DFT results

[rev-vdW-DF2] formation of CH₃N* and adsorbed atomic carbon from CH₃NC* on Al-terminated gamma-TiAl(110): length of the breaking C-N bond in the transition state = 1.98 Å, ν_imag of the transition state (magnitude, slab frozen) = 413 cm⁻¹, Bader charge on the adsorbate in the transition state (net) = -2.91 e, zero-point energy contribution to the forward activation barrier = -0.06 eV